Computed values

At the MACE-MPA-0 (machine-learned potential) level, NaLiAl2O4 (C2221) (remark: without LO-TO splitting) shows a highest zone-center phonon of 840 cm⁻¹.